According to transition-state theory with Eckart tunneling on PW6B95-D3(BJ)//ωB97X-D3(BJ), the gas-phase reaction HfCpCl3 + Si(OH)2(OSiH3)2 → Hf(OSi(OH)(OSiH3)2)CpCl2 + HCl (second reactant: a molecular model of a geminal silanol; surface modeled: silica) (remark: not checked against measurements; overstated, as the saddle lies below the reactants) has a log10 of the rate constant in cm³ molecule⁻¹ s⁻¹ (100 °C, high-pressure limit) of -16.7, a log10 of the rate constant in cm³ molecule⁻¹ s⁻¹ (200 °C, high-pressure limit) of -17.0, a log10 of the rate constant in cm³ molecule⁻¹ s⁻¹ (300 °C, high-pressure limit) of -17.1 and a log10 of the rate constant in cm³ molecule⁻¹ s⁻¹ (400 °C, high-pressure limit) of -17.1.

According to rev-vdW-DF2, CH3NCH2 adsorbed on Si-terminated C54-TiSi2(111) precovered with 8.8 Si per nm² (1.36 nm² cell) (remark: this method missed its lab check on clean surfaces) has an adsorption energy (negative if bound) of -1.45 eV and a change in adsorption energy from the clean surface (positive if weaker) of 0.31 eV.